Simulation summary

PdIrCa₂P₂ (space group Pmc2₁, No. 26)
functional: DFT-r2SCAN
rigidity modulus: 41 GPa
Young's modulus of elasticity: 108 GPa

Fe₃Zr₂Ge (space group P6₃/mmc, No. 194)
functional: DFT-r2SCAN
rigidity modulus: 91 GPa
Young's modulus of elasticity: 222 GPa

SrCaCrP₂O₈ (space group P-1, No. 2)
functional: r²SCAN+U
rigidity modulus: 32 GPa
Young's modulus of elasticity: 84 GPa

KMgBO3 (space group P213)
functional: DFT-r2SCAN
rigidity modulus: 26 GPa
Young's modulus of elasticity: 69 GPa

ThIr2Si2 (space group P4/nmm)
functional: DFT-r2SCAN
rigidity modulus: 92 GPa
Young's modulus of elasticity: 240 GPa

Zn₃HoCa₂ (space group P4/mmm, No. 123)
functional: DFT-r2SCAN
rigidity modulus: 28 GPa
Young's modulus of elasticity: 70 GPa

La5Te4I (space group R-3m)
functional: r²SCAN+rVV10
rigidity modulus: 21 GPa
Young's modulus of elasticity: 56 GPa

Sc₂Ba₂O₅ (space group Pbam, No. 55)
functional: DFT-r2SCAN
rigidity modulus: 54 GPa
Young's modulus of elasticity: 138 GPa

AuPbO₂ (space group P-1, No. 2)
functional: DFT-r2SCAN
rigidity modulus: 17 GPa
Young's modulus of elasticity: 47 GPa

CdMg₂O₃ (space group P-3m1, No. 164)
functional: DFT-PBEsol
rigidity modulus: 83 GPa
Young's modulus of elasticity: 210 GPa

Pd₅Mg (space group R32, No. 155)
functional: DFT-r2SCAN
rigidity modulus: 45 GPa
Young's modulus of elasticity: 123 GPa

Gd2Co3Ga9 (space group Cmcm)
functional: DFT-r2SCAN
rigidity modulus: 75 GPa
Young's modulus of elasticity: 185 GPa